First-principles data

compound	space group	case	method	remark	result
Al3TaTi2	Cmmm	(010) facet, slab thickness = 11.9 Å	DFT (r2SCAN)	-	mean distance to the nearest neighbour 2.792 Å; distance between the film's outermost nuclei 9.915 Å; shortest distance between two atoms 2.773 Å
Ca8Mg2Rh	C2/m	-	PET-MAD-S 1.6 (machine-learned potential)	-	shear modulus (Hill average) 11.71 GPa; Young's modulus (Hill average) 30.34 GPa; Poisson's ratio (Hill average) 0.296; longitudinal speed of sound in a polycrystal 4.369 km/s; transverse speed of sound in a polycrystal 2.353 km/s; elastic Debye temperature 242.1 K
Ti4BTe2	I4/m	neutral boron self-interstitial, 28 atoms per supercell	DFT-LDA	-	density of states within about 0.4 eV of the Fermi level 0.749 states/eV per atom
Zn4Au2Zr3	C2/m	(001) facet, slab thickness = 14.0 Å	optB88-vdW	doubtful: it includes the strain energy of another functional's geometry	surface energy 1.7 J/m2
trigonal silver fulminate (AgNCO)	R-3	phosphorus on the oxygen site, on 1 of 6 sublattice sites	DFT (r2SCAN)	-	lattice constant a 15.66 Å; lattice constant c 5.662 Å; mean distance from the doped site to its nearest neighbour 1.649 Å; change in volume per atom 2.352 %
Pb2Pd	I4/mcm	-	rev-vdW-DF2	-	density of states within about 0.2 eV of the Fermi level 0.490 states/eV per atom
YSc3Al4N8	Cm	-	DFT (r2SCAN)	-	calculated widest gap near the Fermi level 1.340 eV; calculated gap between filled and empty levels 1.340 eV
Cu6ZnCdSn4O12	I4mm	-	rev-vdW-DF2	-	volume 15 Å³/atom
CrZr6N7	R-3m	neutral chromium antisite on the zirconium site (site 3 of 3), 42-atom supercell, referenced to the pure elements	DFT (r2SCAN)	-	formation energy 2.9 eV
ordered MoS0.5SeTe0.5	Cm	isolated sheet, layer count 1	HSE06+BSE	-	binding energy of the lowest direct exciton 0.487 eV; energy of the lowest bright exciton 1.430 eV
Y2HfP3	I4/mmm	neutral Hf vacancy, 30-atom cell	DFT (r2SCAN)	-	mean outward shift of the defect site's first shell of neighbours 0.134 Å; largest shift of a host atom 0.143 Å
Y5AuSe4	I4/m	Zr substituting for Y (next to 2 Au and 4 Se), 1 in 20	DFT (PBEsol)	-	density of states within about 0.4 eV of the Fermi level 0.422 states/eV per atom